Computed values

Ca2YSc in P4mm, #99 by DFT (r2SCAN) -> Ca 3d partial density of states at the Fermi level per eV per Ca atom 0.56, Y 4d partial density of states at the Fermi level per eV per Y atom 0.83, Sc 3d partial density of states at the Fermi level per eV per Sc atom 0.89
Co4IrS8 in C2/m, #12 by DFT (r2SCAN) -> Co 3d partial density of states at the Fermi level per eV per Co atom 0.13, Ir 5d partial density of states at the Fermi level per eV per Ir atom 0.059, S 3p partial density of states at the Fermi level per eV per S atom 0.096